First-principles data

- WPtAg in P4/nmm, +1.2% biaxial strain in the (001) plane: DFT-PBEsol lowest optical-branch frequency at the BZ center (negative for an imaginary mode) 39.03 cm-1
- BaPb3S4 in Cmmm, No. 65, +1.6% [010] uniaxial strain, lateral dimensions fixed: DFT-PBEsol (remark: without LO-TO splitting) highest phonon wavenumber at q = 0 (without LO–TO splitting) 245 cm-1